According to PBE, tetragonal Al3 As2 P1 [I-4m2] has a volume of 22.6 Å³ per atom.

At the PBE+U level, orthorhombic Cd1 Eu2 Si3 [Fddd] shows a total magnetic moment per atom of 2.40 μ_B/atom.

According to PET-OMAD-S (machine-learned potential), rhombohedral ordered AlP0.25As0.75 [R3m] has a softest optical mode frequency at q = 0 (negative if unstable) of 56.38 1/cm.

At the PBEsol level, Zr5C2N3 [R-3m] (+1.2% biaxial strain in the (0001) plane) shows a volume of 12.4 Å³ per atom.